Computed values

r²SCAN molecular dynamics run on IGZO, recoiling O atom, layered, Ga/Zn-ordered structure, axes b < a < c, bonded to 2 Ga and 2 Zn, 182-atom cell at 0 K, kicked along [0.54 1 0.46], 52° from pointing at a bonded neighbour, on a line that passes 1.1 Å from the In atom 4.6 Å ahead (remark: may be off, as a trajectory didn't conserve energy well) finished: peak displacement of the struck atom (14.3 eV recoil) = 4.23 Å
HISS run on α-quartz silica in P3₂21, fluorine-magnesium pair (FO–MgSi), net spin 1 μB at charge 0 and 0 μB at charge -1 (remark: the carrier changes its orbital on the way; from an extrapolated curve; such barriers missed their lab check, and real ones can be far lower) finished: Eb,p (classical, CC diagram, q = -1 before capture) = 0.22 eV
PBEsol on HSE06 geometries run on wurtzite AlN in P63mc, Mg on Al's site next to interstitial H, charge -1, spin 1/2, about Cs symmetry, nucleus: Al with 4 N at 1.87 to 1.90 Å, 4.0 Å from the atom with the most spin (remark: this charge is never the stable one; the isotropic part lacks core polarization) finished: isotropic hyperfine parameter a for ²⁷Al = 30.6 MHz, ²⁷Al dipolar hyperfine coupling b (A∥ = a_iso + 2b) = 2.36 MHz
harmonic transition-state theory on r²SCAN+rVV10//rev-vdW-DF2 run on the reaction AlCl2F* → AlCl2* + F* on Al-terminated Ni2Al3(10-11) (remark: the same calculation in rev-vdW-DF2 missed its lab check on barriers) finished: log10 k_fwd (s⁻¹) at 200 °C = 5.7, log10 k_fwd (s⁻¹) at 300 °C = 7.0, log10 k_fwd (s⁻¹) at 400 °C = 8.0, log10 of the backward rate constant in site⁻¹ s⁻¹ at 300 °C and unit coverages = 10.6, common logarithm of the reaction probability per molecule striking the surface from the gas at 300 °C = 0.0
HSE06 (partly with r²SCAN force constants) + T-matrix and Boltzmann transport run on α-Al2O3 in R-3c, interstitial Mn, charge +3, 2 unpaired electrons, no free-carrier scattering, averaged over directions (remark: the same calculation in r2SCAN missed its lab check on dopants that give free carriers; the defect's scattering is probably a little low; leaves out scattering by the defect's spin or reorientation) finished: lattice thermal conductivity κL (300 K, 1e17 defects/cm³) = 37.3 W/(m·K), κ_lat(300 K) at a defect concentration of 1×10¹⁸ cm⁻³ = 37.2 W/(m·K), κL at 300 K with 1 × 10¹⁹ defects/cm³ = 35.7 W/(m·K), phononic thermal conductivity at 300 K with 1 × 10²⁰ defects per cubic centimeter = 27.2 W/(m·K), phonon thermal conductivity at 300 K and a defect density of 1 × 10²¹ cm⁻³ = 13.5 W/(m·K)
r²SCAN+rVV10 run on isolated Re adatom on the bare TaC(100) surface (remark: functionals disagree on its spin) finished: shortest adatom–C bond length at the saddle point of the hop with the lowest activation energy = 1.95 Å, perpendicular height at the transition state for the most favourable hop, referenced to the clean surface's highest atom = 1.64 Å, q_Bader(TS), lowest-barrier hop = -0.09 e, adatom spin moment magnitude (Hirshfeld) at the lowest-barrier hopping saddle point = 0.82 μB
TASK run on an Al vacancy near the interface of SiO2 on the polar faces of Al0.25Ga0.75N, 5.8 Å into the Al0.25Ga0.75N from interface 1, the metal face, (0001), of Al0.25Ga0.75N against SiO2, at a site bonded to 4 N (remark: one site in one model; not converged with the cell's size; an unsure charge correction; the same calculation in HSE06 missed its lab check) finished: (-2/-3) charge transition level above the VBM of Al₀.₂₅Ga₀.₇₅N = 1.78 eV
r2SCAN run on an O vacancy with added H and F near the interface of nitrided SiO2 on the polar faces of 4H-SiC, 0.9 Å into the amorphous SiO2 from interface 1, the Si face, (0001), of 4H-SiC against nitrided SiO2 (remark: one site in one model; a metastable level in HSE06; the same calculation in HSE06 missed its lab check) finished: +2/+1 trap level above the valence band edge of 4H-SiC = 1.11 eV
rev-vdW-DF2//r²SCAN+rVV10 run on β-Si3N4(0001) with 6.0 NH2 and 6.0 NH per nm², reaction N-H* + ZrCp(NMe2)3 → N-Zr(NMe2)3* + CpH (first ligand exchange), 1.50 nm² cell (remark: r2SCAN+rVV10 missed its lab check on barriers; a higher saddle may lie on the way) finished: reaction barrier with respect to the adsorbed initial state = 2.00 eV, ETS relative to the separated reactants = 1.31 eV, E(TS) − E(adsorbed products) = 0.90 eV, effective activation barrier E_eff (maximum height of any state above any preceding state, desorption included) = 2.00 eV
transition-state theory on RPBE with r²SCAN+rVV10's prefactor run on isolated Fe adatom on Ta(100) (remark: the same calculation in r2SCAN+rVV10 missed its lab check on barriers; functionals disagree on its spin) finished: per-path rate constant for hopping in the lowest-barrier direction at 25 °C = 8.7e-09 s⁻¹, per-path rate constant for hopping in the lowest-barrier direction at 100 °C = 0.00013 s⁻¹, per-path rate constant for hopping in the lowest-barrier direction at 250 °C = 7.4 s⁻¹, per-path rate constant for hopping in the lowest-barrier direction at 400 °C = 3200 s⁻¹
PBE0-D3(BJ)/SMD//B3LYP-D4 with no outer waters run on binding of H₄SiO₄ to [Ge(H₂SiO₄)(OH)₄]²⁻ in water to give [Ge(H₃SiO₄)₂(OH)₄]²⁻, ligand, in any protonation state: silicate (remark: not checked against measurements, and ωB97M-V/SMD's mean absolute error on binding constants is 9.3 log units) finished: log_10 K (25 °C) = 4.3
PBEsol run on clean p(2×2)-reconstructed Ge(100) surface with asymmetric dimers, band of the rock of CH3 bonded to N (the 2nd highest in wavenumber of 4 such; one mode per cell) at the reacting site after the step SiMe3(NMe2) → SiMe3* + NMe2*, 1.3 nm² cell (remark: not checked against measurements; the product may have lower forms; rough, from few k-points) finished: IR band intensity per simulation cell (sum over both field directions parallel to the surface) = 160 km/mol
r²SCAN+rVV10 run on pristine rutile GeO₂(110), etch step F2(g) → F (on 1 Ge) + F (on 1 O) (F2 breaking its F-F bond), 1.07 nm² cell (remark: not checked against measurements; no saddle was found; sensitive to the slab's thickness; the barrier from the intact adsorbed state is unknown) finished: reaction barrier relative to the initial structure of the pathway = 0.00 eV
r²SCAN with HSE06 band edges run on ordered Mg₀.₁₂₅Zn₀.₈₇₅Se in F-43m, titanium-for-zinc substitution (TiZn), an ordered alloy, on the 4b site with 4 Se neighbours at a mean 2.47 Å, in the growth that favours it most, with chemical potentials relative to the elements of -0.95 eV for Ti and -0.01 eV for Zn (remark: not checked against measurements) finished: formation energy at the VBM for charge state +2 = -1.21 eV, formation energy at the VBM for charge state +1 = -0.49 eV, formation energy at the VBM for charge state 0 = 1.03 eV, defect formation energy with EF halfway between the VBM and CBM = 0.75 eV
rev-vdW-DF2 run on dissociation of adsorbed cyclo[CH(SiI)CHCHCHCH] into adsorbed cyclo[CH(Si)CHCHCHCH] and adsorbed I on the Si/Ti-terminated C54-TiSi₂(131) slab (axis convention a < b < c) (remark: this method missed its lab check) finished: forward activation barrier from the adsorbed reactant = 0.33 eV
r²SCAN with a full core hole run on a-In–Ga–Zn–O with cation ratio In:Ga:Zn = 3:1:1, O atom (of a hydroxyl; neighbours In at 2.17 Å (which has 5 O), In at 2.37 Å (6 O), In at 2.55 Å (6 O); H at 0.993 Å; 0.99 Å from the defect) at interstitial H (charge +1; as a hydroxyl; nearest metals In at 2.4 Å, Zn at 2.6 Å, In at 2.6 Å, In at 2.9 Å and Ga at 3.0 Å) (remark: such values missed their lab check; a learned potential made the glass) finished: chemical shift of the O K absorption edge onset vs. the same atom with the defect absent = 1.82 eV, change in oxygen K-edge X-ray absorption centroid energy from that of the same atom without the defect = 1.28 eV
optB88-vdW on rev-vdW-DF2 geometries run on (0001) face of 4H-SiC fully covered with OH, one on each surface Si atom, ordered monolayer of the silanetriol C11H24O3Si (O-H* + R-Si(OH)3 → O-Si(OH)2R* + H2O, R = undec-10-enyl), 4.07 molecules per nm², 1 per cell (remark: not checked against measurements; on the hexagonally stacked one of this polytype's two terraces; the silanes aren't cross-linked) finished: per-molecule reaction energy ΔEr (from the uncoated surface and gaseous reactant, ΔEr < 0 favorable) = -1.64 eV
ωB97M-V/SMD//B3LYP-D4 run on HO₂⁻-mediated Si–H bond oxidation of the Si model cluster Si(SiH₃)₃–H in water, 4 further explicit waters, etchant at 1 mol/L, multistep oxidation (remark: this method missed its lab check) finished: electronic energy change on forming the reactant complex from the isolated reactants = -30.1 kJ/mol, electronic energy of transition state 1 (silicon–oxygen bond formation) referenced to the infinitely separated reactants = -24.1 kJ/mol, electronic energy of INT (adduct) relative to infinitely separated reactants = -32.0 kJ/mol, electronic energy of the product complex relative to the isolated reactants = -460.1 kJ/mol
r2SCAN run on In-site-doped InSb (F-43m) with 9.0×10²⁰ Zn atoms per cm³ (6.25% of that sublattice), periodic array of neutral dopants, at the undoped r2SCAN+rVV10 lattice, no spin-orbit coupling (remark: not checked against measurements) finished: ΔEV on doping (host-core aligned) = 0.078 eV, fraction of spectral weight preserved at the valence band edge = 99 %, atom-projected weight of Zn at the valence band edge EV = 1.5 %, host-core-aligned shift of the conduction band minimum (CBM) with doping = 0.084 eV, unfolded spectral weight of the conduction band minimum = 99 %, Zn character of the CBM = 2.4 %
optB88-vdW//rev-vdW-DF2 run on reaction Rh(EtCp)(chd)* → Rh(cyclo[CH2CHCHCHCHCH])(EtCp)* + H* on Rh(111) precovered with 1.3 (EtCp) per nm², 1.57 nm² cell, chd: 1,3-cyclohexadiene (remark: the same calculation in rev-vdW-DF2 missed its lab check on clean surfaces' barriers; any barrier to entering the layer is left out) finished: transition-state energy relative to the gas-phase reactant = -0.59 eV
PBEsol run on t-phase ZrO₂ (P42/nmc) with 6.25% Ca (cation-site basis) and 3.12% compensating O vacancies (O-site basis), clamped to the polar phase's (001) plane at +2% biaxial strain, in its own lowest orientation, one quasi-random Zr30Ca2O62 cell (remark: not checked against measurements; the tetragonal cell is distorted, and is tetragonal only on average) finished: shortest pseudocubic lattice parameter = 5.064 Å, intermediate pseudocubic lattice parameter = 5.180 Å, length of the longest pseudocubic cell edge = 5.310 Å
r²SCAN+rVV10 run on Cl-terminated m-HfO₂(-111) (9.2 Cl nm⁻²), top Hf atom (originally bonded to 4 O and 3 Cl) carrying 2 CF3COO (the surface has 2 Cl fewer), 1.31 nm² cell (remark: includes the strain of a crowded layer) finished: atoms-in-molecules (AIM) Bader charge of Hf = 2.58 e, overall QTAIM (Bader) charge of the ligands = -1.51 e, Δz(Hf), outward positive = 3.81 Å, minimum bond length of the Hf atom to the surface = 2.56 Å, number of bonds still linking the Hf atom to the surface = 2
r²SCAN+rVV10 run on Sn replacing Zn at the 180° (21-30) DW in wurtzite-phase ZnO, an IDB* with a kink every 2½ cells, whose step moves those kinks, charge +2, one defect per 89 Å² of wall (remark: not checked against measurements) finished: energy barrier for moving the defect-free domain wall over the same wall area = 0.491 eV
rev-vdW-DF2 run on reaction SiCl4* → SiCl3* + Cl* on Si-terminated PtSi(011) (axes b < a < c) precovered with 5.1 Cl per nm², 1.58 nm² cell (remark: not checked against measurements; the surface itself rearranges; the layer rearranges into a higher form than its reference, and a lower one may exist) finished: ΔEr (each adsorbed species calculated separately) = 1.21 eV